Calculated properties

non-crystalline InGaZnO4, Zn atom (bonded to 5 O; to 4 O without the defect; 3.52 Å from the defect) at an O vacancy (charge +2; the missing O was bonded to 1 Ga and 3 Zn; nearest metals Zn at 2.1 Å, Zn at 2.1 Å, Ga at 2.1 Å, Zn at 2.3 Å and Ga at 3.1 Å) by HSE06 on r²SCAN geometries (remark: such values missed their lab check; a learned potential made the glass) → ⁶⁷Zn NQCC (C_Q) 16.2 MHz
amorphous oxide with a metal composition of In:Ga:Zn = 1:3:2, Zn atom (bonded to 4 O; 3.43 Å from the defect) at an O vacancy (charge +2; the missing O was bonded to 1 In, 1 Ga and 1 Zn; nearest metals In at 2.4 Å, Zn at 2.4 Å, Ga at 3.2 Å, Ga at 3.3 Å and In at 3.4 Å) by LAK on r²SCAN geometries (remark: such values missed their lab check; a learned potential made the glass; includes a lasting rearrangement of the glass) → ⁶⁷Zn NQCC (C_Q) 28.6 MHz
amorphous Ga-Zn oxide (Ga:Zn = 1:5), Zn atom (bonded to 5 O at 2.01 to 2.11 Å), defect-free, quenched sample 2 by r2SCAN (remark: such values missed their lab check; a learned potential made the glass) → ⁶⁷Zn NQCC (C_Q) 14.3 MHz, quadrupole asymmetry parameter η 0.77
amorphous oxide with a metal composition of In:Ga:Zn = 1:1:2, Zn atom (bonded to 4 O; 3.63 Å from the defect) at interstitial H (charge -1; as a hydroxyl; nearest metals Zn at 2.3 Å, Zn at 2.4 Å, In at 2.5 Å, Ga at 2.6 Å and Ga at 2.8 Å) by r2SCAN (remark: such values missed their lab check; a learned potential made the glass; it may ionize in a larger cell; metals trap two of the electrons, and in HSE06 such forms are almost never as stable as charge +1; the sign means little, as η is near 1) → ⁶⁷Zn NQCC (C_Q) -34.9 MHz, quadrupole asymmetry parameter η 0.90
amorphous oxide with a metal composition of In:Ga:Zn = 1:1:4, Zn atom (bonded to 5 O; 3.93 Å from the defect) at interstitial H (charge +1; as a hydroxyl; nearest metals Zn at 2.3 Å, Zn at 2.4 Å, Zn at 2.4 Å, In at 2.5 Å and Zn at 2.6 Å) by LAK on r²SCAN geometries (remark: such values missed their lab check; a learned potential made the glass; includes a lasting rearrangement of the glass) → ⁶⁷Zn NQCC (C_Q) 19.6 MHz
amorphous Ga-Zn-O with Ga:Zn = 1:2, Zn atom (neighbours O at 1.91, 1.91 and 2.02 Å; H at 1.71 Å; nearest metal Zn at 2.83 Å; 1.71 Å from the defect) at interstitial H (charge -1; as H on metal; nearest metals Zn at 1.7 Å, Zn at 1.7 Å, Zn at 2.8 Å, Ga at 2.8 Å and Zn at 3.1 Å) by r2SCAN (remark: such values missed their lab check; a learned potential made the glass; usually not the lowest form at this charge) → ⁶⁷Zn NQCC (C_Q) -21.6 MHz, quadrupole asymmetry parameter η 0.43
amorphous oxide with a metal composition of In:Ga:Zn = 4:2:3, Zn atom (bonded to 4 O; to 5 O without the defect; 2.35 Å from the defect) at an O vacancy holding one H (charge +1; as H on metal; the missing O was bonded to 1 In, 1 Ga and 1 Zn; nearest metals Ga at 1.9 Å, Zn at 2.3 Å, In at 2.6 Å, Zn at 3.0 Å and In at 3.5 Å) by r2SCAN (remark: such values missed their lab check; a learned potential made the glass) → ⁶⁷Zn NQCC (C_Q) 49.1 MHz, quadrupole asymmetry parameter η 0.09
amorphous In-Zn-O with In:Zn = 1:3, Zn atom (bonded to 4 O; 3.95 Å from the defect) at an O vacancy (charge 0; the missing O was bonded to 1 In and 3 Zn; nearest metals Zn at 1.7 Å, Zn at 1.9 Å, In at 2.2 Å, Zn at 2.4 Å and Zn at 3.1 Å) by LAK on r²SCAN geometries (remark: such values missed their lab check; a learned potential made the glass; it may ionize in a larger cell) → ⁶⁷Zn NQCC (C_Q) 20.4 MHz